| crystal | symmetry | functional | average volume per atom [A^3/atom] |
|---|---|---|---|
| InTl2K3O6 | C2/m, #12 | r2SCAN | 15.3 |
| ScRbP2S6 | Fdd2, #43 | r2SCAN+rVV10 | 28.8 |